formula; symmetry; functional; result
Mo4C3; I4/mmm; DFT-r2SCAN; "density ρ 8.781 g/cm³; average nearest-neighbor distance 2.104 Å; lattice constant a 4.317 Å; cell length c 8.518 Å; first-shell ⟨d⟩ at the Mo site 2.143 Å"
TaAg3Se2Te2; Cmm2; DFT-PBEsol; "isotropic aggregate V_S 1.370 km/s; θ_D from elastic constants 146.7 K"
Ga2In2AsP3; P3m1; rev-vdW-DF2; computed energy gap 0.00 eV
Sr3BAsO3; P63/mmc; SevenNet-l3i5 (machine-learned potential); volume 20.1 Å³/atom